Computed values

With PBEsol on r2SCAN+rVV10 geometries, we obtain for a free-standing ZrO2 slab (parent phase: polar orthorhombic Pca21, orientation: (010), cation layers: 6) (polar axis c, 2×1 cell, bare, doped with 1 Sr for Zr and 1 O vacancy per 54 Å² cell, dopants in the second cation layer) (remark: the same calculation in r2SCAN+rVV10 missed its lab check; includes a rearrangement of a face with the dopants in the middle) a ΔE_seg from the slab center, negative if favorable of 0.285 eV per Sr.